First-principles data

HfBiCl, 2D slab, +2% biaxial strain in its plane by PW91 (remark: doubtful) → vacuum work function 3.9 eV
ordered W₀.₅Mo₀.₅Te₂, 2D slab, +1% biaxial strain in its plane by PBEsol → vacuum work function 4.5 eV
TiSeTe, 2D slab, on the lattice of MoSeTe by PBEsol (remark: doubtful) → vacuum work function 4.8 eV
Al2PbGeI2, sheet by PBEsol (remark: doubtful) → vacuum work function 4.1 eV
CdWMoO₆, 2D slab by PBEsol → vacuum work function 4.5 eV
TiSnSe₄, 2D slab by WC → vacuum work function 5.9 eV
FeSe, sheet by PBE (remark: doubtful) → vacuum work function 4.4 eV
Ge₂S₂TeSe, 2D slab, -1.6% biaxial strain in its plane by r2SCAN (remark: doubtful) → vacuum work function 4.7 eV
LuNbS₆, 2D slab by PBEsol → vacuum work function 5.9 eV
NbSeTe, 2D slab by LDA (remark: doubtful) → vacuum work function 5.5 eV
InSc₃SeTe₅, 2D slab, on the lattice of BiSc3SeTe5 by LDA (remark: doubtful) → vacuum work function 5.4 eV
Ti₃S₅Te, 2D slab by PBE (remark: doubtful) → vacuum work function 5.2 eV
YCI, 2D slab, +2.25% uniaxial strain along a shortest lattice vector by PBEsol → vacuum work function 4.4 eV
ordered ZrSe₁.₅Te₀.₅, 2D slab by vdW-DF2 (remark: doubtful) → vacuum work function 5.2 eV
FeSbSe₄, 2D slab by r2SCAN (remark: not the ground state; doubtful) → vacuum work function 5.1 eV
WRe₂S₆, 2D slab by PBE → vacuum work function 4.2 eV
In₂Te₃, 2D slab, -1% biaxial strain in its plane by PBEsol → vacuum work function 5.3 eV
TaSnSe₄, 2D slab by PBE → vacuum work function 5.2 eV
NiSBr, sheet, on the lattice of CrSBr by r2SCAN → vacuum work function 5.4 eV
NbMoSe₄, 2D slab by revPBE → vacuum work function 5.4 eV
ZrSeTe, 2D slab by LDA → vacuum work function 5.1 eV
Ti2S3Se, sheet by PBEsol → vacuum work function 5.6 eV
TiSe₂, 2D slab by LDA → vacuum work function 5.4 eV
NbWS4, sheet by PBEsol → vacuum work function 6.0 eV